Calculated properties

According to DFT (PBEsol), SrMgCu2 (R3m) (on the lattice of SrMgZn2) has a density of electronic states g(E) within roughly 0.2 eV on either side of the Fermi level of 0.497 states/eV per atom, an average v_F of 6.198 10⁵ m/s, a direction-averaged ω_p of 5.106 eV, a Drude plasma frequency for light polarized in the basal plane of 5.683 eV, a directionally averaged resistivity–mean free path product of 14.34 10⁻¹⁶ Ω m² and a basal-plane resistivity scaling figure of merit (ρ_0λ) of 12.18 10⁻¹⁶ Ω m².

At the hybrid DFT (HSE06) level, Zr4BN3 (Pm-3m) shows a density of electronic states g(E) within roughly 0.2 eV on either side of the Fermi level of 0.240 states/eV per atom.

At the DFT (PBEsol) level, LaIn2BiTe4 (P2/m) shows a ΔH_f of -0.59 eV per atom.

According to TPSS, TaNb2 (Fd-3m) (remark: doubtful: it includes the strain energy of another functional's geometry) has a ΔH_f of 0.16 eV per atom.